Calculated properties

LAK on r²SCAN geometries run on amorphous indium gallium zinc oxide with an atomic ratio of In:Ga:Zn = 1:3:6, Ga atom (bonded to 4 O; 2.81 Å from the defect) at an O vacancy (charge +2; the missing O was bonded to 1 In, 2 Ga and 1 Zn; nearest metals Zn at 2.3 Å, In at 2.6 Å, Ga at 2.8 Å, Ga at 2.9 Å and Ga at 3.1 Å) (remark: such values missed their lab check; a learned potential made the glass) finished: ⁷¹Ga QCC (C_Q) = 24.7 MHz
ωB97M-V/SMD//B3LYP-D4 with no outer waters run on [Ru(C3H3NS)(H2O)5]³⁺ in aqueous solution, octahedral, doublet, ligand bound by 1 ring N; ligand, in any protonation state: thiazole finished: HOMO eigenvalue = -10.226 eV, LUMO energy level (E_LUMO, potentially a diffuse state) = -2.012 eV, implicit solvation energy = -1814.2 kJ mol⁻¹, electric dipole moment μ (centre-of-mass origin) = 15.50 D
r²SCAN+rVV10 run on β-Si3N4(0001) with 6.0 NH2 and 6.0 NH per nm², etch step (*N)2(*NH)ZrF + HF(g) → (*N)2ZrF2···*NH2 (HF adding across the Zr-N back bond (to *NH); Zr in place of the reacting Si atom; the site also has a dative bond to *NH), 1.50 nm² cell finished: highest occupied orbital energy of the initial slab on the absolute vacuum scale = -4.55 eV, lowest unoccupied level of the slab relative to the vacuum level before reaction = -0.72 eV, change in surface-normal dipole per cell at the TS vs. the pre-reaction surface (outward positive) = -0.09 e Å
RPBE//rev-vdW-DF2 run on reaction Sc(Me-amd)3(g) + 3/2 [AlI3]2(g) + 3 H2(g) → Al3Sc(s) + 3 CH3CHNCH3(g) + 3 HCN(g) + 9 HI(g), Me-amd: N,N'-dimethylacetamidinate (remark: this method missed its lab check, putting depositions too far uphill) finished: electronic energy of reaction = 15.36 eV, free energy of reaction, ΔG_r, at 200 °C and a partial pressure of 1 bar for each gas = 7.61 eV, free energy of reaction, ΔG_r, at 300 °C and a partial pressure of 1 bar for each gas = 6.21 eV, free energy of reaction, ΔG_r, at 400 °C and a partial pressure of 1 bar for each gas = 4.83 eV
ωB97M-V//ωB97X-D3(BJ) run on gaseous W(CO)3(PH3), name: tricarbonyl(phosphine)tungsten finished: weight of H-centered 1s orbitals in the relaxed anion's excess-electron orbital = 6 %, proportion of the added electron's orbital lying outside the occupied shells of the free atoms at the optimized anion geometry = 18 %, excess-electron orbital RMS radius (optimised anion) = 2.2 Å
PBEsol Born charges run on α-cristobalite SiO2(101) with 4.9 single silanols per nm², cell's unreacted O-H bonds (5, held in place) around the step O-H* + InMe3 → O-InMe2* + CH4, 1.6 nm² cell (remark: not checked against measurements; the product may have lower forms; rough, from few k-points) finished: total IR absorption intensity of these bonds' stretches in the step's product state (E-field along the surface normal) = 26 km/mol
r²SCAN+rVV10 run on rutile TiO2 with 2 Al for Ti and 1 O vacancy in 16 formula units, lowest arrangement found, (110) film at -1% biaxial strain, space group Fmm2 (remark: not checked against measurements; the rutile cell can't hold a distortion that may lower it; for one orientation of the dopants) finished: total-energy difference (strained minus stress-free cell) = 10.5 meV per formula unit, mean of the two in-plane principal stresses (tension taken as positive) = -5.6 GPa
r²SCAN + Boltzmann transport run on hcp Ru(11-20) with one adsorbed C atom per cell, 80 Å² surface cell (remark: this method missed its lab check) finished: fraction of drift momentum lost in surface scattering, 1 - p (0 if specular) = 0.716, dρ/d(1/t) per surface in the thick-film limit, averaged over transport directions = 5.51 μΩ cm nm, thickness-normalized surface resistivity contribution, Δρ·t per surface, thick film, [0001] current direction = 2.94 μΩ cm nm, thickness-normalized surface resistivity contribution, Δρ·t per surface, thick film, [1-100] current direction = 8.09 μΩ cm nm, diffuse-scattering cross-section of a single defect = 7.0 Å², Δ(ρt)/n_d with n_d in nm⁻² (clean surface as reference) = 0.54 μΩ cm nm
r²SCAN run on an O vacancy with 2 N in place of 2 O beside it near the interface of amorphous Al2O3 on amorphous InGaZnO4, 5.1 Å into the amorphous Al2O3 from interface 1 (remark: one site in one model; the glass itself may hold the carrier; the defect moves or rebonds away from this site; includes a wider rearrangement of the stack; the same calculation in HSE06 missed its lab check) finished: Fermi level above the amorphous InGaZnO4 VBM at which charge states +2 and 0 have equal formation energy = 1.25 eV
ωB97M-V/C-PCM//B3LYP-D4 run on W–O bond cleavage in WO2(OH)-OWO2OH (a cluster model of WO3) by H2O2 in aqueous solution with the reagent's O–O bond left intact, 3 additional explicit waters, etchant concentration 1 mol/L, via initial coordination of the entering group to the metal (remark: this method missed its lab check; a lower path may exist; the metal has fewer neighbors than in many solids, so may react far more easily than its film; the metal may hold too few waters; ωB97M-V's barriers on metals are below measured ones; forms with a further bridge, which can be much lower, were left out) finished: ΔG‡(25 °C, largest rise from reactants or any earlier minimum) = 78.8 kJ mol⁻¹, lg(k/s⁻¹) per bond from Eyring theory at 25 °C and c(etchant) = 1 mol/L = -1.0
ωB97M-V//ωB97X-D3(BJ) run on gaseous SbFBr, name: bromofluoroantimony (remark: not checked against measurements) finished: ionization energy without geometry relaxation = 8.46 eV, adiabatic ionization energy = 8.35 eV, electron affinity (vertical) = 1.52 eV
r²SCAN+rVV10 run on substrate-free Hf0.5Zr0.5O2 film with a thickness of 8 cation layers, cut parallel to the (011) plane of the polar Pca21 crystal, polar c axis, alternating Hf/Zr planes, Cl⁻ and H⁺ added to the positive and negative faces respectively, 1 of each per 37 Å² surface cell (remark: not checked against measurements) finished: average bond length in cation layer 1 from the positive polar surface = 2.129 Å, average bond length in cation layer 2 from the positive polar surface = 2.134 Å, average bond length in cation layer 3 from the positive polar surface = 2.143 Å, average bond length in cation layer 4 from the positive polar surface = 2.140 Å, average bond length in cation layer 5 from the positive polar surface = 2.138 Å, average bond length in cation layer 6 from the positive polar surface = 2.137 Å